First-principles data

ZrTi5N4 (space group C2/m), (100) surface / RPBE / RPBE adsorption energy of H: -0.754 eV